{"compound": "3-atom Mo cluster on the bare m-HfO2(-111) surface", "system": "putative global minimum, unreacted with the surface", "method": "rev-vdW-DF2", "remark": "the same calculation in r2SCAN+rVV10 missed its lab check; a much lower form may have been missed; the flat form isn't level", "energy per atom relative to the bulk metal [eV]": 2.82, "binding energy per atom against free atoms (positive if bound) [eV]": 3.94}
{"compound": "cluster of 6 Co atoms on a single layer of 1T-PtSe2", "system": "putative global minimum, unreacted with the surface", "method": "r2SCAN+rVV10", "remark": "this method missed its lab check; a larger cell may hold a lower, longer shape; rests on an intact structure that is metastable against reacting with the surface; the reference is hcp Co, though this method puts fcc lower", "energy per atom relative to the bulk metal [eV]": 1.87}
{"compound": "2-atom Cu cluster on TiN(111), with a full layer of O in the places of the next N, and H on one O in three", "system": "putative global minimum, unreacted with the surface", "method": "r2SCAN+rVV10", "remark": "this method missed its lab check; an idealized termination", "energy per atom relative to the bulk metal [eV]": 2.20, "binding energy per atom against free atoms (positive if bound) [eV]": 1.93}
{"compound": "a 3-atom W cluster on Si(100)-(2×1), with one NH2 and one H on each dimer, and every NH2 on the same side of the row", "system": "lowest form found, including any reaction with the surface", "method": "rev-vdW-DF2", "remark": "the same calculation in r2SCAN+rVV10 missed its lab check; an atom lies within the surface; it reacts with the surface, and a lower structure may well be missing", "energy per atom relative to the bulk metal [eV]": 2.47, "binding energy per atom against free atoms (positive if bound) [eV]": 6.27}
{"compound": "Mo_n cluster (n = 3) on silylated α-cristobalite SiO2(101) (OSiMe3 coverage 2.4 nm⁻², OH coverage 2.4 nm⁻²)", "system": "putative global minimum, unreacted with the surface", "method": "rev-vdW-DF2", "remark": "the same calculation in r2SCAN+rVV10 missed its lab check; may include a change of the surface itself; an atom lies within the surface; rests on an intact structure that is metastable against reacting with the surface; the program warned about an electronic state", "energy per atom relative to the bulk metal [eV]": 3.99, "binding energy per atom against free atoms (positive if bound) [eV]": 2.77}
{"compound": "a 2-atom Ru cluster on a free monolayer of MoS2, with one top S in 16 missing", "system": "lowest form found, unreacted with the surface", "method": "PBEsol", "remark": "the same calculation in r2SCAN+rVV10 missed its lab check; a cluster changed between flat and heaped in this method; the heaped form may be barely stable, or a saddle", "energy per atom relative to the bulk metal [eV]": 2.40, "binding energy per atom against free atoms (positive if bound) [eV]": 5.37}
{"compound": "W_4 on β-Si3N4(10-10) (4.5 NH2 nm⁻² and 4.5 NH nm⁻²)", "system": "putative global minimum, unreacted with the surface", "method": "PBEsol", "remark": "the same calculation in r2SCAN+rVV10 missed its lab check; rests on an intact structure that is metastable against reacting with the surface", "energy per atom relative to the bulk metal [eV]": 3.86, "binding energy per atom against free atoms (positive if bound) [eV]": 5.28, "energy to split into adsorbed clusters of 2 and 2 atoms [eV]": 5.56}